According to r2SCAN+rVV10//rev-vdW-DF2, SiF₃CH₃* on tetragonal MoSi₂(110) (Mo/Si termination) (remark: the same calculation in rev-vdW-DF2 missed its lab check on binding energies) has a Gibbs free energy change on adsorption (harmonic) at 200 °C and 10 Pa of 0.66 eV, a Gibbs free energy change on adsorption (harmonic) at 300 °C and 10 Pa of 0.89 eV and a Gibbs free energy change on adsorption (harmonic) at 400 °C and 10 Pa of 1.11 eV.
According to optB88-vdW//rev-vdW-DF2, CH3CCH adsorbed on Co(0001) (remark: the same calculation in rev-vdW-DF2 missed its lab check on binding energies) has a Gibbs free energy change on adsorption (harmonic) at 200 °C and 10 Pa of -1.37 eV, a Gibbs free energy change on adsorption (harmonic) at 300 °C and 10 Pa of -1.10 eV and a Gibbs free energy change on adsorption (harmonic) at 400 °C and 10 Pa of -0.84 eV.
According to optB88-vdW//rev-vdW-DF2, cyclo[CH₂CH₂CH₂CH₂CH₂CH₂] adsorbate on the Ru/Si-terminated (110) facet of RuSi (CsCl type) (remark: the same calculation in rev-vdW-DF2 missed its lab check on binding energies) has a Gibbs free energy change on adsorption (harmonic) at 200 °C and 10 Pa of 0.47 eV, a Gibbs free energy change on adsorption (harmonic) at 300 °C and 10 Pa of 0.70 eV and a Gibbs free energy change on adsorption (harmonic) at 400 °C and 10 Pa of 0.93 eV.
At the r2SCAN+rVV10//rev-vdW-DF2 level, Al(CH₃)₃ adsorbed on the Al/Ir termination of IrAl(110) (remark: the same calculation in rev-vdW-DF2 missed its lab check on binding energies; a bond is so stretched that an adsorbate may be little more than its pieces; some starts fell apart, so it may be short-lived) shows a Gibbs free energy change on adsorption (harmonic) at 200 °C and 10 Pa of -0.72 eV, a Gibbs free energy change on adsorption (harmonic) at 300 °C and 10 Pa of -0.46 eV and a Gibbs free energy change on adsorption (harmonic) at 400 °C and 10 Pa of -0.19 eV.
At the optB88-vdW//rev-vdW-DF2 level, Al(acac)(CH3)2 adsorbed on Rh(211) (acac: acetylacetonate) (remark: the same calculation in rev-vdW-DF2 missed its lab check on binding energies; some starts fell apart, so it may be short-lived) shows a Gibbs free energy change on adsorption (harmonic) at 200 °C and 10 Pa of -0.72 eV, a Gibbs free energy change on adsorption (harmonic) at 300 °C and 10 Pa of -0.41 eV and a Gibbs free energy change on adsorption (harmonic) at 400 °C and 10 Pa of -0.10 eV.
At the r2SCAN+rVV10//rev-vdW-DF2 level, CoCp(CO)2 adsorbed on Co/Si-terminated CoSi(100) (remark: the same calculation in rev-vdW-DF2 missed its lab check on binding energies; the slab's lower magnetic state isn't used) shows a Gibbs free energy change on adsorption (harmonic) at 200 °C and 10 Pa of -1.08 eV, a Gibbs free energy change on adsorption (harmonic) at 300 °C and 10 Pa of -0.79 eV and a Gibbs free energy change on adsorption (harmonic) at 400 °C and 10 Pa of -0.51 eV.
At the optB88-vdW//rev-vdW-DF2 level, Al(N(CH3)2)2(iPr-amd) adsorbed on Al-terminated θ-CuAl2(001) (iPr-amd: N,N'-diisopropylacetamidinate) (remark: the same calculation in rev-vdW-DF2 missed its lab check on binding energies) shows a Gibbs free energy change on adsorption (harmonic) at 200 °C and 10 Pa of -0.49 eV, a Gibbs free energy change on adsorption (harmonic) at 300 °C and 10 Pa of -0.12 eV and a Gibbs free energy change on adsorption (harmonic) at 400 °C and 10 Pa of 0.25 eV.
According to RPBE//rev-vdW-DF2, adsorbed SiH₃Cl on W(110) (remark: the same calculation in rev-vdW-DF2 missed its lab check on binding energies; some starts fell apart, so it may be short-lived) has a Gibbs free energy change on adsorption (harmonic) at 200 °C and 10 Pa of -0.88 eV, a Gibbs free energy change on adsorption (harmonic) at 300 °C and 10 Pa of -0.62 eV and a Gibbs free energy change on adsorption (harmonic) at 400 °C and 10 Pa of -0.37 eV.
At the rev-vdW-DF2 level, adsorbed MoOF₄ on Mo(111) (remark: this method missed its lab check on binding energies; some starts fell apart, so it may be short-lived) shows a Gibbs free energy change on adsorption (harmonic) at 200 °C and 10 Pa of -3.30 eV, a Gibbs free energy change on adsorption (harmonic) at 300 °C and 10 Pa of -3.03 eV and a Gibbs free energy change on adsorption (harmonic) at 400 °C and 10 Pa of -2.75 eV.
At the r2SCAN+rVV10//rev-vdW-DF2 level, adsorbed PH₃ on Ir(111) (remark: the same calculation in rev-vdW-DF2 missed its lab check on binding energies; some starts fell apart, so it may be short-lived) shows a Gibbs free energy change on adsorption (harmonic) at 200 °C and 10 Pa of -1.02 eV, a Gibbs free energy change on adsorption (harmonic) at 300 °C and 10 Pa of -0.80 eV and a Gibbs free energy change on adsorption (harmonic) at 400 °C and 10 Pa of -0.57 eV.
At the rev-vdW-DF2 level, atomic Cl adsorbed on Si-terminated C49-TiSi2(021) (axes a < c < b) (remark: this method missed its lab check on binding energies) shows a Gibbs free energy change on adsorption (harmonic) at 200 °C and 10 Pa of -2.76 eV, a Gibbs free energy change on adsorption (harmonic) at 300 °C and 10 Pa of -2.55 eV and a Gibbs free energy change on adsorption (harmonic) at 400 °C and 10 Pa of -2.34 eV.
According to r2SCAN+rVV10//rev-vdW-DF2, CH₃C(CH₂)NH₂ adsorbed on the Al/Ni termination of NiAl(110) (remark: the same calculation in rev-vdW-DF2 missed its lab check on binding energies) has a Gibbs free energy change on adsorption (harmonic) at 200 °C and 10 Pa of 0.27 eV, a Gibbs free energy change on adsorption (harmonic) at 300 °C and 10 Pa of 0.52 eV and a Gibbs free energy change on adsorption (harmonic) at 400 °C and 10 Pa of 0.77 eV.
According to RPBE//rev-vdW-DF2, CH₃CHO adsorbed on the Ni/Si termination of NiSi(111) (remark: the same calculation in rev-vdW-DF2 missed its lab check on binding energies) has a Gibbs free energy change on adsorption (harmonic) at 200 °C and 10 Pa of 0.15 eV, a Gibbs free energy change on adsorption (harmonic) at 300 °C and 10 Pa of 0.43 eV and a Gibbs free energy change on adsorption (harmonic) at 400 °C and 10 Pa of 0.71 eV.
At the r2SCAN+rVV10//rev-vdW-DF2 level, Al(N(CH3)2)2Cl adsorbed on Al/Co-terminated CoAl(110) (remark: the same calculation in rev-vdW-DF2 missed its lab check on binding energies; the slab's lower magnetic state isn't used) shows a Gibbs free energy change on adsorption (harmonic) at 200 °C and 10 Pa of -1.14 eV, a Gibbs free energy change on adsorption (harmonic) at 300 °C and 10 Pa of -0.82 eV and a Gibbs free energy change on adsorption (harmonic) at 400 °C and 10 Pa of -0.51 eV.
At the RPBE//rev-vdW-DF2 level, adsorbed C₆H₆ on Ru(0001) (remark: the same calculation in rev-vdW-DF2 missed its lab check on binding energies) shows a Gibbs free energy change on adsorption (harmonic) at 200 °C and 10 Pa of 0.53 eV, a Gibbs free energy change on adsorption (harmonic) at 300 °C and 10 Pa of 0.78 eV and a Gibbs free energy change on adsorption (harmonic) at 400 °C and 10 Pa of 1.03 eV.
According to optB88-vdW//rev-vdW-DF2, CH₃NCCH₂(ads) on CoSi₂(111) with Si termination (remark: the same calculation in rev-vdW-DF2 missed its lab check on binding energies) has a Gibbs free energy change on adsorption (harmonic) at 200 °C and 10 Pa of -0.83 eV, a Gibbs free energy change on adsorption (harmonic) at 300 °C and 10 Pa of -0.54 eV and a Gibbs free energy change on adsorption (harmonic) at 400 °C and 10 Pa of -0.25 eV.
At the r2SCAN+rVV10//rev-vdW-DF2 level, SiClI₃ adsorbed on Si-terminated PtSi(011) (axes b < a < c) (remark: the same calculation in rev-vdW-DF2 missed its lab check on binding energies; a pose with a barely broken bond is lower; some starts fell apart, so it may be short-lived) shows a Gibbs free energy change on adsorption (harmonic) at 200 °C and 10 Pa of 0.59 eV, a Gibbs free energy change on adsorption (harmonic) at 300 °C and 10 Pa of 0.86 eV and a Gibbs free energy change on adsorption (harmonic) at 400 °C and 10 Pa of 1.12 eV.
According to rev-vdW-DF2, H₂O on (010)-oriented ScSi with a mixed Sc/Si terminating layer (crystal axes chosen so that c < a < b) (remark: this method missed its lab check on binding energies) has a Gibbs free energy change on adsorption (harmonic) at 200 °C and 10 Pa of 0.21 eV, a Gibbs free energy change on adsorption (harmonic) at 300 °C and 10 Pa of 0.42 eV and a Gibbs free energy change on adsorption (harmonic) at 400 °C and 10 Pa of 0.63 eV.
According to rev-vdW-DF2, adsorbed P(CH₃)₃ on Cu(111) (remark: this method missed its lab check on binding energies) has a Gibbs free energy change on adsorption (harmonic) at 200 °C and 10 Pa of -0.21 eV, a Gibbs free energy change on adsorption (harmonic) at 300 °C and 10 Pa of 0.03 eV and a Gibbs free energy change on adsorption (harmonic) at 400 °C and 10 Pa of 0.28 eV.
According to r2SCAN+rVV10//rev-vdW-DF2, SiH₃I bound to the Si-terminated (210) face of HfSi (unit cell with b < c < a) (remark: the same calculation in rev-vdW-DF2 missed its lab check on binding energies; some starts fell apart, so it may be short-lived) has a Gibbs free energy change on adsorption (harmonic) at 200 °C and 10 Pa of -0.81 eV, a Gibbs free energy change on adsorption (harmonic) at 300 °C and 10 Pa of -0.55 eV and a Gibbs free energy change on adsorption (harmonic) at 400 °C and 10 Pa of -0.30 eV.
At the rev-vdW-DF2 level, RhF₆ on Si-terminated MnP-type RhSi(011), axes b < a < c (remark: this method missed its lab check on binding energies) shows a Gibbs free energy change on adsorption (harmonic) at 200 °C and 10 Pa of -5.09 eV, a Gibbs free energy change on adsorption (harmonic) at 300 °C and 10 Pa of -4.86 eV and a Gibbs free energy change on adsorption (harmonic) at 400 °C and 10 Pa of -4.62 eV.
At the r2SCAN+rVV10//rev-vdW-DF2 level, adsorbed Al(N(CH₃)₂)2Cl on the Al–Sc-terminated (111) surface of Al₃Sc (remark: the same calculation in rev-vdW-DF2 missed its lab check on binding energies) shows a Gibbs free energy change on adsorption (harmonic) at 200 °C and 10 Pa of -0.71 eV, a Gibbs free energy change on adsorption (harmonic) at 300 °C and 10 Pa of -0.40 eV and a Gibbs free energy change on adsorption (harmonic) at 400 °C and 10 Pa of -0.09 eV.
At the optB88-vdW//rev-vdW-DF2 level, AlFI₂ adsorbed on the Al/Rh termination of RhAl(110) (remark: the same calculation in rev-vdW-DF2 missed its lab check on binding energies; a bond is so stretched that an adsorbate may be little more than its pieces; some starts fell apart, so it may be short-lived) shows a Gibbs free energy change on adsorption (harmonic) at 200 °C and 10 Pa of -1.68 eV, a Gibbs free energy change on adsorption (harmonic) at 300 °C and 10 Pa of -1.42 eV and a Gibbs free energy change on adsorption (harmonic) at 400 °C and 10 Pa of -1.16 eV.
At the r2SCAN+rVV10//rev-vdW-DF2 level, Al(C2H5)2Br adsorbed on Al-terminated Al3Ta(110) (remark: the same calculation in rev-vdW-DF2 missed its lab check on binding energies; some starts fell apart, so it may be short-lived) shows a Gibbs free energy change on adsorption (harmonic) at 200 °C and 10 Pa of -0.49 eV, a Gibbs free energy change on adsorption (harmonic) at 300 °C and 10 Pa of -0.20 eV and a Gibbs free energy change on adsorption (harmonic) at 400 °C and 10 Pa of 0.08 eV.